First-principles data

## CsCe₂Br₆ (P3̄1m, #162)
HSE06 results
calculated min. direct gap: 0.81 eV